{"compound": "monoclinic AuBiGe", "space_group": "C2", "method": "r2SCAN+rVV10", "unscreened Drude plasma frequency ħω_p [eV]": 2.36, "unscreened plasma energy (minimum over polarisation directions) [eV]": 0.97, "lowest plasmon energy ħω_pl [eV]": 13.10, "plasmonic FOM (−Re ε/Im ε) at 633 nm": 0.06, "solar absorptance αs (opaque) [%]": 39, "daylight transmittance of a 10 nm film [%]": 13}
{"compound": "rhombohedral Ho3Li4S8Y", "space_group": "R-3m", "method": "r²SCAN", "E(VB) − E(VB−1) [eV]": 0.05}
{"compound": "orthorhombic AsCoSc2", "space_group": "Amm2", "method": "r²SCAN", "scandium 3d density of states at the Fermi energy per eV per scandium atom": 0.23, "cobalt 3d density of states at the Fermi energy per eV per cobalt atom": 0.35, "arsenic 4s density of states at the Fermi energy per eV per arsenic atom": 0.004, "arsenic 4p density of states at the Fermi energy per eV per arsenic atom": 0.12}
{"compound": "trigonal ClGeSi", "space_group": "P-3m1", "method": "r2SCAN+rVV10", "electron mass m* in the basal (ab) plane [m_e]": 0.22, "electron effective mass along [001] [m_e]": 32}
{"compound": "rhombohedral GaMg2O6V", "space_group": "R3", "method": "r²SCAN", "principal EFG component Vzz at the Ga site [×10²¹ V/m²]": 13.2, "electric field gradient asymmetry η at the gallium nucleus": 0.00, "unsigned quadrupole coupling constant (QCC) of Ga [MHz]": 54.6, "maximum gallium nuclear quadrupole resonance (NQR) frequency [MHz]": 27.3, "principal EFG component Vzz at the V site [×10²¹ V/m²]": 3.18, "electric field gradient asymmetry η at the vanadium nucleus": 0.00}
{"compound": "KBaAsS4", "space_group": "P21/m", "method": "r2SCAN+rVV10", "unsigned quadrupole coupling constant (QCC) of Ba [MHz]": 40.9, "maximum barium nuclear quadrupole resonance (NQR) frequency [MHz]": 20.5, "principal EFG component Vzz at the As site [×10²¹ V/m²]": 3.29, "electric field gradient asymmetry η at the arsenic nucleus": 0.01, "unsigned quadrupole coupling constant (QCC) of As [MHz]": 24.8, "maximum arsenic nuclear quadrupole resonance (NQR) frequency [MHz]": 12.4}
{"compound": "orthorhombic Pd8SiZn2", "space_group": "Immm", "method": "r²SCAN", "ε2^inter(3 eV)": 10, "ε2^inter(5 eV)": 5.2}
{"compound": "C6H8Cl2N2Pt", "space_group": "P2/c", "method": "r2SCAN+rVV10", "unsigned quadrupole coupling constant (QCC) of Cl [MHz]": 34.3, "maximum chlorine nuclear quadrupole resonance (NQR) frequency [MHz]": 17.2}
{"compound": "monoclinic Ca2Ga2LaNi4", "space_group": "C2/m", "method": "r²SCAN", "nearest-neighbour Ni–Ga distance [angstrom]": 2.42, "nearest-neighbour La–Ni distance [angstrom]": 2.83, "nearest-neighbour Ca–Ni distance [angstrom]": 2.92}
{"compound": "lammerite (As2Cu3O8)", "space_group": "P21/c", "method": "r2SCAN+U", "magnetization [T]": 0.080}
{"compound": "tetragonal Ge4PdRh3Y2", "space_group": "P-4m2", "method": "r²SCAN", "atomic volume [Å³/atom]": 17.7}
{"compound": "monoclinic K2MoO3S", "space_group": "C2/m", "method": "r²SCAN", "effective mass of electrons [m_e]": 6.50}
{"compound": "Lu3O4Br", "space_group": "Cmcm", "method": "r²SCAN", "formation energy per atom [eV/atom]": -3.59}
{"compound": "tetragonal LiO12Pu3Rb4", "space_group": "I4/m", "method": "r2SCAN+U", "O 2p orbital occupancy per atom": 4.6, "centre of gravity of the occupied O 2p states with respect to the top of the valence band [eV]": -2.46}
{"compound": "Co2P2O7", "space_group": "C2/c", "method": "HSE", "calculated band gap Eg [eV]": 4.63}
{"compound": "Ti2MnRh", "space_group": "P4/mmm", "method": "r²SCAN", "titanium 3d density of states at the Fermi energy per eV per titanium atom": 0.16, "manganese 3d density of states at the Fermi energy per eV per manganese atom": 0.11, "rhodium 4d density of states at the Fermi energy per eV per rhodium atom": 0.20}